## Cu3Hf3S8 (#166)
DFT-r2SCAN results
mean Bader charge on copper atoms: 0.67 e
mean Bader charge on hafnium atoms: 2.23 e
mean Bader charge on sulfur atoms: -1.09 e

## CsO8SbV2 (#147)
DFT-r2SCAN results
mean Bader charge on cesium atoms: 0.92 e
mean Bader charge on vanadium atoms: 2.29 e
mean Bader charge on antimony atoms: 3.20 e
mean Bader charge on oxygen atoms: -1.09 e

## RhIrCuGa (F-43m)
DFT-r2SCAN results
mean Bader charge on rhodium atoms: -0.33 e
mean Bader charge on iridium atoms: -0.74 e
mean Bader charge on copper atoms: 0.31 e
mean Bader charge on gallium atoms: 0.76 e

## Au4CaGe2 (#12)
DFT-r2SCAN results
mean Bader charge on calcium atoms: 1.49 e
mean Bader charge on gold atoms: -0.48 e
mean Bader charge on germanium atoms: 0.22 e

## La6Ag3Al (P21/m)
DFT-r2SCAN results
mean Bader charge on lanthanum atoms: 0.98 e
mean Bader charge on silver atoms: -1.43 e
mean Bader charge on aluminum atoms: -1.63 e

## BiHgI (#12)
r2SCAN+rVV10 results
mean Bader charge on bismuth atoms: 0.28 e
mean Bader charge on mercury atoms: 0.12 e
mean Bader charge on iodine atoms: -0.40 e

## B6Ba7MnO18 (#148)
r2SCAN+U results
mean Bader charge on barium atoms: 1.63 e
mean Bader charge on manganese atoms: 2.06 e
mean Bader charge on boron atoms: 2.39 e
mean Bader charge on oxygen atoms: -1.54 e

## Ca3Pd4Sn2 (#12)
DFT-r2SCAN results
mean Bader charge on calcium atoms: 1.41 e
mean Bader charge on palladium atoms: -0.98 e
mean Bader charge on tin atoms: -0.15 e

## Fe3Ir12Mn (#123)
DFT-r2SCAN results
mean Bader charge on manganese atoms: 1.03 e
mean Bader charge on iron atoms: 0.92 e
mean Bader charge on iridium atoms: -0.32 e

## NiAlON (P4/nmm)
DFT-r2SCAN results
mean Bader charge on nickel atoms: 0.82 e
mean Bader charge on aluminum atoms: 2.54 e
mean Bader charge on oxygen atoms: -1.76 e
mean Bader charge on nitrogen atoms: -1.61 e

## Rb2B10O14(OH)4·H2O (#2)
DFT-r2SCAN results
mean Bader charge on rubidium atoms: 0.91 e
mean Bader charge on hydrogen atoms: 0.64 e
mean Bader charge on boron atoms: 2.43 e
mean Bader charge on oxygen atoms: -1.58 e

## cadmium sulfide (CdS) (#223)
r2SCAN+rVV10 results
mean Bader charge on cadmium atoms: 0.95 e
mean Bader charge on sulfur atoms: -0.95 e

## Mn2Ni (I41/amd)
DFT-r2SCAN results
mean Bader charge on manganese atoms: 0.32 e
mean Bader charge on nickel atoms: -0.64 e

## AsFrO6Te (#149)
DFT-r2SCAN results
mean Bader charge on francium atoms: 0.94 e
mean Bader charge on arsenic atoms: 2.83 e
mean Bader charge on tellurium atoms: 3.39 e
mean Bader charge on oxygen atoms: -1.19 e

## ZnNiFe4O8 (R3m)
r2SCAN+U results
mean Bader charge on zinc atoms: 1.34 e
mean Bader charge on nickel atoms: 1.32 e
mean Bader charge on iron atoms: 1.90 e
mean Bader charge on oxygen atoms: -1.28 e

## Ba3LaPt2O9 (C2/c)
DFT-r2SCAN results
mean Bader charge on barium atoms: 1.61 e
mean Bader charge on lanthanum atoms: 2.08 e
mean Bader charge on platinum atoms: 1.64 e
mean Bader charge on oxygen atoms: -1.13 e